Simulation summary

HSE06//r2SCAN+rVV10 predicts that initially bare, fully dehydroxylated (siloxane-bridged) α-quartz SiO₂(0001) after loss of 3.5 O/nm² and uptake of 2 Cl per O lost (1.44 nm² slab cell) (remark: a rebuilt layer, which a real surface needn't reach) has a local LUMO energy in the slab's upper half (vacuum level as zero) of -1.36 eV.